Computed values

the aqueous cleavage of the Si-N bond of SiF3-N(CH3)SiH3 (a cluster model of SiCN) by acid hydrolysis with H3O⁺, 3 further explicit waters, etchant at 1 mol/L, associative path by LC-ωPBE-D3(BJ)/SMD//B3LYP-D4 (remark: this method missed its lab check; the change with temperature is unreliable; ωB97M-V's Si-N barriers are far below those from measured etch rates) => log₁₀(k_TST/s⁻¹) per bond (80 °C, [etchant] = 1 M) 2.3, log₁₀(k_TST/s⁻¹) per bond (160 °C, [etchant] = 1 M) 2.3
bare W(110), Cl atom (in Cl3Si; bonded to Si, and to W of the surface; one of 2 alike) of the adsorbed product of the step SiCl4 → SiCl3* + Cl*, coverage 0.88 per nm² by RPBE ΔSCF on r2SCAN+rVV10 geometries (remark: not checked against measurements; the product may have lower forms) => Cl 2p3/2 BE shift (after adding the work function of the surface without adsorbates, reference: Cl attached to Si in SiCl4 vapor) -2.62 eV